First-principles data

crystal & case & functional & remark & result \\
\hline
an O vacancy in amorphous In-Ga-Zn oxide (In:Ga:Zn = 1:3:2) & 168-atom sample no. 8 & HISS & a learned potential made the glass; not checked against measurements & depth of the thermodynamic transition level ε(+2/0) below the CBM, using the most stable site for each charge 0.20 eV \\
N on O's site in amorphous Ga-Zn oxide (Ga:Zn = 5:1) & at an O site originally bonded to Ga at 1.83 Å, Ga at 1.86 Å, Ga at 1.93 Å & HISS & a learned potential made the glass; not checked against measurements, and a related check on crystals missed; a single hole may be bound too weakly; one site in one model & (1+/0) defect level below the bottom of the conduction band 2.31 eV; (1+/0) defect level above the top of the valence band 2.03 eV \\
interstitial O in amorphous Ga-Zn oxide (Ga:Zn = 2:1) & at a site where it rests at charge 0 as a peroxide ion, with O bonded to Ga at 1.94 Å, Ga at 1.96 Å, and O bonded to Ga at 1.89 Å, Zn at 2.33 Å & HSE06 & a learned potential made the glass; not checked against measurements, and a related check on crystals missed; a single hole may be bound too weakly; one site in one model & (0/1-) defect level below the bottom of the conduction band 1.71 eV; (1-/2-) defect level below the bottom of the conduction band 1.70 eV; (0/1-) defect level above the top of the valence band 1.18 eV; (1-/2-) defect level above the top of the valence band 1.20 eV \\
peroxide center from intrinsic hole trapping (q = +2) in low-density amorphous InGaZnO4 at 5.24 g/cc & on atoms within a few Å of an O site at the top of the valence band, originally bonded to Ga at 1.88 Å, Zn at 1.90 Å, In at 2.06 Å & HSE06 & a learned potential made the glass; not checked against measurements, and a related check on crystals missed; one site in one model & (2+/0) defect level below the bottom of the conduction band 1.58 eV; (2+/0) defect level above the top of the valence band 0.78 eV \\
peroxide O-O bond arising from self-trapping of holes (net charge +2) in amorphous In-Ga-Zn-O with [In]:[Ga]:[Zn] = 1:4:1 & on atoms within a few Å of an O site at the top of the valence band, originally bonded to Ga at 1.84 Å, Zn at 2.04 Å, Ga at 2.18 Å, In at 2.27 Å & DD-PBE0 & a learned potential made the glass; not checked against measurements, and a related check on crystals missed; one site in one model; includes a lasting rearrangement of the glass & (2+/0) defect level below the bottom of the conduction band 2.32 eV; (2+/0) defect level above the top of the valence band 1.69 eV \\
hydrogen interstitial defect in a-Ga-Zn-O, Ga/Zn = 1/5 & mean over sites & HSE06 (relaxed in HSE06) & a learned potential made the glass; not checked against measurements; the RPA puts such levels lower in energy & (+1/-1) transition level below the conduction band minimum (only hydride configurations counted for charge -1) -0.50 eV \\
N on O's site in amorphous In-Ga-Zn oxide (In:Ga:Zn = 3:1:1) & at an O site originally bonded to Ga at 1.86 Å, Zn at 2.06 Å, In at 2.34 Å, In at 2.48 Å & HISS & a learned potential made the glass; not checked against measurements, and a related check on crystals missed; one site in one model & (1+/1-) defect level below the bottom of the conduction band 0.70 eV; (1+/1-) defect level above the top of the valence band 2.53 eV \\
O interstitial defect in amorphous In2O3 & at a site where it rests at charge 0 as a peroxide ion, with O bonded to In at 2.23 Å, In at 2.31 Å, In at 2.49 Å, and O bonded to In at 2.16 Å, In at 2.43 Å & DD-PBE0 & a learned potential made the glass; not checked against measurements, and a related check on crystals missed; a single hole may be bound too weakly; one site in one model & (0/1-) defect level below the bottom of the conduction band 0.37 eV; (1-/2-) defect level below the bottom of the conduction band 1.03 eV; (0/1-) defect level above the top of the valence band 2.18 eV; (1-/2-) defect level above the top of the valence band 1.52 eV \\
hydrogen interstitial defect in a-In-Ga-O, In/Ga = 1/1 & mean over sites & r2SCAN & a learned potential made the glass; not checked against measurements; the RPA puts such levels lower in energy & (+1/-1) transition level below the conduction band minimum (only hydride configurations counted for charge -1) -1.10 eV \\
nitrogen-on-oxygen substitutional defect in amorphous indium-gallium-zinc oxide (In:Ga:Zn molar ratio of 2:1:1) & at an O site originally bonded to Zn at 1.91 Å, Zn at 1.95 Å, In at 2.18 Å, In at 2.28 Å & HSE06 & a learned potential made the glass; not checked against measurements, and a related check on crystals missed; a single hole may be bound too weakly; one site in one model & (1+/0) defect level below the bottom of the conduction band 0.95 eV; (0/1-) defect level below the bottom of the conduction band 0.72 eV; (1+/0) defect level above the top of the valence band 1.51 eV; (0/1-) defect level above the top of the valence band 1.74 eV \\
Cl on O's site in amorphous In-Ga oxide (In:Ga = 1:5) & at an O site originally bonded to Ga at 1.83 Å, Ga at 1.95 Å, Ga at 1.95 Å & HSE06 & a learned potential made the glass; not checked against measurements; one site in one model & (1+/1-) defect level below the bottom of the conduction band -0.50 eV \\
V_O defect in amorphous In-Ga-Zn oxide, In/Ga/Zn = 3/1/2 & 168-atom sample no. 3 & r2SCAN & a learned potential made the glass; not checked against measurements; the RPA puts such levels lower in energy & depth of the thermodynamic transition level ε(+2/0) below the CBM, using the most stable site for each charge -0.50 eV \\